First-principles data

HSE06 on r²SCAN geometries run on InGaZnO₄ in the amorphous state, O atom (bonded to 2 Ga and 1 Zn; 2.80 Å from the defect) at an O vacancy (charge 0; the missing O was bonded to 1 In and 3 Ga; nearest metals Ga at 1.8 Å, Ga at 2.3 Å, Ga at 2.3 Å, In at 2.4 Å and Ga at 3.6 Å) (remark: such values missed their lab check; a learned potential made the glass; it may ionize in a larger cell) finished: quadrupole coupling C_Q of ¹⁷O = 5.45 MHz